Calculated properties

C2 Ga1 Si1 Ti4 (P6̄m2, no. 187) | DFT-LDA | N(E) within ~0.2 eV of E_F 0.347 states/eV per atom